DFT results

Task: estimate the r2SCAN on HSE06 geometries result for a platinum dopant on a titanium site (Pt_Ti) in rutile (TiO2) (charge +2, spin 1, about C1 symmetry, nucleus: O with 3 Ti at 1.91 to 2.00 Å, 2.76 Å from the atom with the most spin).
Answer: ¹⁷O quadrupolar coupling constant CQ 1.45 MHz and net spin within the atom's Voronoi cell 0.026 electrons